Calculated properties

Ca3MgSe4 (Imm2, #44) by DFT-PBEsol (remark: doubtful: the cell and its end members may not have kept one structure) → energy of mixing from MgSe and CaSe in the P63mc structure 29.95 meV/atom